Within DFT-r2SCAN, In$_{2}$O$_{3}$ (cubic, Ia-3) with a substitutional Ta content of 9.5×10²⁰/cm³ (3.12% of In lattice sites) (periodic array of neutral dopants, site beside 6 O, at the undoped r2SCAN lattice, site symmetry 2) (remark: not checked against measurements; another form is close in energy, and other methods may prefer it) is found to have a mean NN distance d$_{NN}$ of Ta of 2.020 Å, a shortest Ta nearest-neighbor distance of 1.955 Å, a largest first-shell Ta–neighbor separation of 2.134 Å, an off-site displacement of the tantalum atom of 0.03 Å, a ⟨d$_{NN}$⟩ of the replaced atom in the pure host of 2.189 Å and a direction-averaged linear strain of the lattice at zero stress of 0.234 %. Within r2SCAN+rVV10, 2H-WS$_{2}$ (P63/mmc) with a substitutional Ta_W density of 7.7×10²⁰ cm⁻³ (4.17% of the W sublattice) (bulk layered crystal, periodic array of neutral dopants, at the undoped r2SCAN+rVV10 lattice, site symmetry -6m2) (remark: not checked against measurements) is found to have a mean NN distance d$_{NN}$ of Ta of 2.441 Å, an off-site displacement of the tantalum atom of 0.00 Å and a ⟨d$_{NN}$⟩ of the replaced atom in the pure host of 2.409 Å. Within DFT-r2SCAN, Ta-doped SnO$_{2}$ (P42/mnm, 6.25% of Sn sites substituted, 1.7×10²¹ cm⁻³) (periodic array of neutral dopants, at the undoped r2SCAN lattice, site symmetry mmm) (remark: not checked against measurements) is found to have a mean NN distance d$_{NN}$ of Ta of 1.998 Å, a shortest Ta nearest-neighbor distance of 1.995 Å, a largest first-shell Ta–neighbor separation of 2.003 Å, an off-site displacement of the tantalum atom of 0.00 Å and a ⟨d$_{NN}$⟩ of the replaced atom in the pure host of 2.064 Å.